Computed values

Q: What does r2SCAN+rVV10 give for an F atom (in F4Hf; bonded to Hf, and to Si of the surface) of reacted HfF4 (turned into ClF4Hf (with Cl from the slab, on Si)) on Si(100)-(2×1):Cl with Cl–Si–Si–Cl dimers (coverage 0.85 per nm²) (remark: other products may be lower)?
A: The bond length F-Hf is 2.36 Å, the bond length F-Si (to the surface) is 1.65 Å and the height above the adsorbate-free surface's top heavy atom is -0.4 Å.

Task: estimate the r2SCAN+rVV10 result for an F atom (bonded to Hf) of intact adsorbed HfF4 on bare Mo(110) (coverage 0.89 per nm²).
Answer: bond length F-Hf 1.90 Å and height above the adsorbate-free surface's top heavy atom 3.9 Å

Task: estimate the r2SCAN+rVV10 result for a surface F atom (bonded to Hf, and to Mo of the adsorbate; 0.6 Å below the adsorbate-free surface's top heavy atom) beside intact adsorbed MoO2Cl2 on F-terminated m-HfO<sub>2</sub>(-111) (18.3 F nm⁻²) (coverage 0.76 per nm²) (remark: the surface is metastable, as it has a lower form; a bond of the surface opens).
Answer: bond length F-Hf 1.98 Å and bond length F-Mo (to the adsorbate) 2.34 Å